Computed values

Q: What does r2SCAN's bands fitted to HSE06's (with spin-orbit coupling) give for Cu₂MgSnTe₄ (space group I4̄2m) (temperature: 300, bands: hse06, doping: 20)?
A: The band gap E_g used in the calculation (HSE06 including spin–orbit interaction, overlap counted as negative) is 0.73 eV.